First-principles data

Calculations on Heusler VRu2Si with vdW-DF-cx (remark: not the ground state) yield a lowest optical phonon at the zone centre (negative if imaginary) of 228.1 cm⁻¹. Calculations on rhombohedral KRb2TlCl6 (space group R-3) with HISS (remark: without LO-TO splitting) yield a highest zone-center phonon of 272 cm⁻¹. With MACE-MPA-0 (machine-learned potential), we obtain for orthorhombic W3Ir5 (space group Amm2) (on the lattice of V3Ir5) (remark: without LO-TO splitting) a highest zone-center phonon of 214 cm⁻¹. Calculations on orthorhombic SiSe (space group Cmc2_1) with PET-OMAD-S (machine-learned potential) (remark: doubtful: it includes the strain energy of another functional's geometry) yield a formation energy of -0.29 eV per atom. Calculations on tetragonal ordered Ga0.8Al0.2N (space group I-4) with HISS yield an electron effective mass of 0.26 electron masses. Calculations on rhombohedral ordered Ta0.2Nb0.8 (space group R-3m) with r²SCAN yield a volume of 18.0 Å³ per atom. With r²SCAN+SOC, we obtain for rhombohedral Al2B2P3Sb (space group R3m) a volume of 17.8 Å³ per atom. Calculations on tetragonal NbRh2Al (space group P4/mmm) with GGA-PBEsol yield a resistivity times mean free path, ρλ (mean over directions) of 8.247 10⁻¹⁶ Ω m², a resistivity times mean free path, ρλ (in the basal plane) of 8.216 10⁻¹⁶ Ω m², a resistivity times mean free path, ρλ (along c) of 8.311 10⁻¹⁶ Ω m², a Poisson's ratio (Hill average) of 0.287, a longitudinal speed of sound in a polycrystal of 6.335 km/s and a transverse speed of sound in a polycrystal of 3.462 km/s.